Calculated properties

Si–N bond cleavage in the silicon nitride cluster model Si(NH2)3-N(SiH3)2 by HF with H3PO4 in aqueous solution, with 3 extra water molecules treated explicitly, 1 mol L⁻¹ preassembled etchant, via an associative pathway / ωB97M-V/C-PCM//B3LYP-D4 (remark: this method missed its lab check) / Gibbs energy of the eighth transition state relative to the separated reactants (Si-F forms, 25 °C) -22.6 kJ/mol / Gibbs energy of the eighth intermediate relative to the separated reactants (adduct, 25 °C) -118.4 kJ/mol / Gibbs energy of the ninth transition state relative to the separated reactants (H transfer, 25 °C) -57.0 kJ/mol / Gibbs energy of the ninth intermediate relative to the separated reactants (adduct, 25 °C) -58.7 kJ/mol / Gibbs energy of the tenth transition state relative to the separated reactants (Si-N breaks, 25 °C) -45.7 kJ/mol